Simulation summary

According to r²SCAN, half-Heusler TiPdSn has a BTE-calculated LTC along the a axis at 300 K using r2SCAN of 14.55 W m-1 K-1, a lattice thermal conductivity along the b axis at 300 K (BTE, r2SCAN) of 14.55 W m-1 K-1, a κL,c(300 K) from DFT (r2SCAN) + phonon BTE of 14.55 W m-1 K-1, a phonon mean-free-path at a normalised accumulated thermal conductivity of 0.5 at 300 K (Peierls–Boltzmann equation, r²SCAN) of 95.0 nm, a lattice contribution to the thermal conductivity at 300 K (directional average, single isotope per element, r2SCAN + BTE) of 15.20 W m-1 K-1 and a four-phonon contribution to the total scattering rate of heat-carrying phonons at 300 K (r2SCAN) of 4.69 %.
At the r2SCAN+rVV10 level, Ca2SBr2 in P-3m1 shows a BTE-calculated LTC along the a axis at 300 K using r2SCAN of 6.04 W m-1 K-1, a lattice thermal conductivity along the b axis at 300 K (BTE, r2SCAN) of 6.04 W m-1 K-1, a κL,c(300 K) from DFT (r2SCAN) + phonon BTE of 0.94 W m-1 K-1, a phonon mean-free-path at a normalised accumulated thermal conductivity of 0.5 at 300 K (Peierls–Boltzmann equation, r²SCAN) of 33.4 nm, a lattice contribution to the thermal conductivity at 300 K (directional average, single isotope per element, r2SCAN + BTE) of 4.40 W m-1 K-1 and a four-phonon scattering fraction for heat-carrying modes at 300 K from the Boltzmann transport equation with r2SCAN of 9.1 %.